{"formula": "Ru", "sg": "P6₃/mmc", "case": "defect pair of aluminum and off-center chlorine, each replacing one ruthenium atom,, cell with 96 lattice sites, actual separation 3.08 Å, nominal site separation 2.65 Å, no bridging host atom, Cl 3-fold coordinated to Ru", "xc": "PBEsol on rescaled r2SCAN geometries", "remark": "the same calculation in r2SCAN missed its lab check on indium's pairs in Cu and Ag; may include binding to the vacancy beside Cl; the interaction reaches far, so further shells and periodic images may matter", "E_bind (> 0 attractive, < 0 repulsive) [eV]": 0.273}